First-principles data

compound  symmetry  case  functional  remark  result
AuIn2  Fm-3m, no. 225  point defect Ti_{In}, 25% Ti-doped  r²SCAN  -  length of lattice vector a 6.429 Å; average nearest-neighbor distance at the 4-coordinate dopant site 2.725 Å; change in average atomic volume -6.272 %
LaZn3N3  P63/mmc, no. 194  -  BLYP  -  computed width of the largest electronic gap close to E_F 0.996 eV; computed energy gap between occupied and unoccupied states 0.996 eV
HgZn2Te3  Imm2  (010) surface, 6.6 Å film  HSE06  -  surface energy 0.28 J/m^2
YTaN2O  Pmc21  -  GGA-PBEsol  doubtful  directional harmonic mean hole mass ⟨1/m_h*⟩⁻¹ 2.158 m₀
BaAgSi  P213, no. 198  -  GGA-PBEsol  -  E_form -0.34 eV per atom
ZrO2  Pca21  Cu substituting for Zr, 1 in 8  GGA-PBEsol  -  substitutional energy 11.39 eV
CdGa2O4  P-42m, no. 111  point defect Si_{Ga}, 1 of 8 replaced  HSE06  doubtful: it includes the strain energy of another functional's geometry  substitutional energy -1.79 eV
La2AgIr3Ge4  C222, no. 21  -  GGA-PBEsol  -  mean density of states in a window of roughly ±0.4 eV centred on E_F 0.596 states/eV per atom
Cd3MnS2Se2  C2/m, no. 12  -  r²SCAN  -  mean density of states in a window of roughly ±0.4 eV centred on E_F 0.088 states/eV per atom; spin polarisation in the vicinity of the Fermi level 84.98 %; largest atomic spin magnetic moment 4.432 μ_B
CaAlSiH  P3m1  -  HSE06  -  volume 17.4 Å³ per atom
Ru2CoCuAl2  P4/mmm, no. 123  -  SevenNet-0 (machine-learned potential)  -  volume 13.0 Å³ per atom
Y4SiSe3  I4/mmm  (100) surface, 11.4 Å film  GGA-PBEsol  doubtful  work function Φ 3.00 eV
SrMgZn2  R-3m, no. 166  (11-20)-oriented surface, film 4.6 angstroms in thickness  HSE06  doubtful: it includes the strain energy of another functional's geometry  surface energy 0.68 J/m^2
TaSnPtS6  -  neutral point defect V_{S} (next to 1 Ta) in a sheet, supercell size: 27 atoms  HSE06  doubtful  work function Φ 5.04 eV
MoN  Cmcm, no. 63  -  HSE06  -  mean density of states in a window of roughly ±0.4 eV centred on E_F 0.295 states/eV per atom
K2Ag2ZrTe4  C222, no. 21  -  HSE06  -  computed electronic band gap 2.00 eV
MgHgS2  Cm, no. 8  (010)-oriented surface, film 5.7 angstroms in thickness  HSE06  doubtful: it includes the strain energy of another functional's geometry  surface energy 0.30 J/m^2
Cs2BaZnCdS4  Cm  -  HSE06  -  volume 31.7 Å³ per atom
CdSn3Te4  Pm-3m  -  GGA-PBEsol  -  B_0 50 GPa
HgC4N2H4Br2  C2/m  (100) surface, 11.9 Å film  HSE12s  -  computed electronic band gap 3.19 eV
Ta6Ru5Rh  -  slab cut parallel to the (100) plane, ~12 Å slab cut parallel to {110} of the tetragonal parent structure, with Co occupying the outermost Ru sites  HSE03  -  work function Φ 4.17 eV
TaNb3W3Mo  R3m  -  HSE06  -  mean density of states in a window of roughly ±0.4 eV centred on E_F 0.630 states/eV per atom
AgC2S2O6F6  P-1  -  r²SCAN+D3(BJ)  -  mean density of states in a window of roughly ±0.4 eV centred on E_F 0.134 states/eV per atom
NaCuZr2F11  P-1, no. 2  neutral point defect Na_{Zr}, supercell size: 30 atoms  r²SCAN  doubtful  total spin moment per cell 1 μ_B; largest atomic spin magnetic moment 0.633 μ_B